DFT results

Formula & System & Method & Remark & Solute segregation energy to the energetically preferred site from a substitutional site in bulk Al3Sc (negative if bound) [eV] \\
\hline
Ru_Sc substitution at the CSL Σ3 (112)[1-10] symmetric tilt boundary in Al3Sc with the L1_2 structure & A = 1.64 nm² per solute & GGA-PBEsol & not checked against measurements & -1.40 \\